Simulation summary

Q: What does GGA-PBE give for Ba2OsO6 (P-3m1)?
A: The volume is 14.7 Å³ per atom.

Q: What does GGA-PBE give for LiPtIn4 (I422)?
A: The volume is 21.1 Å³ per atom.

Task: estimate the r2SCAN+U result for MnPd2F6 (Cmmm).
Answer: density 5.13 g/cm³ and energy above competing phases 17 meV/atom

Task: estimate the r²SCAN result for LiAg2F4 (I-42m).
Answer: volume 14.2 Å³ per atom

Q: What does a learned potential, which relaxed it where DFT didn't give for LiMn2N2 (P-4m2)?
A: The volume, as a learned potential alone relaxes it is 11.93 Å³ per atom, the formation energy, as a learned potential alone relaxes it is -0.214 eV per atom and the energy above rivals, as a learned potential alone relaxes it is 209 meV per atom.

As measured, Ba2SiO4 (Pnma) has a density of 5.48 g/cm³ (Eu2+-activated phosphor).
Q: What does HSE give for Ba2SiO4 (I-42m)?
A: The calculated least direct gap is 4.80 eV and the density is 3.97 g/cm³.

Task: estimate the r2SCAN+U result for Na3MoCl6 (P-31c).
Answer: density 2.50 g/cm³ and energy above competing phases -11 meV/atom

Task: estimate the r²SCAN result for Ti2O3F (Amm2).
Answer: volume 10.9 Å³ per atom

Q: What does GGA-PBE give for SrCa(O2)3 (Pm-3)?
A: The largest atomic moment is 0.22 μB, the magnetisation is 0.23 T, the size of the spin polarisation at Fermi level is 100 % and the lead of parallel spins over the best other order is 11 meV per magnetic atom.

Experiment gives CsNO2 (cubic, Pm-3m) a density of 3.5 g/cm³.
Task: estimate the r2SCANh result for CsNO2 (Amm2).
Answer: calculated least direct gap 4.08 eV, density 3.64 g/cm³ and energy above competing phases 9 meV/atom

Task: estimate the r2SCAN+rVV10 result for NaTl2LaF6 (C2/c).
Answer: shear modulus 13 GPa and Young's modulus 34 GPa

Q: What does r2SCAN+rVV10 give for KNiAsO4 (R-3)?
A: The formation energy is -1.63 eV per atom.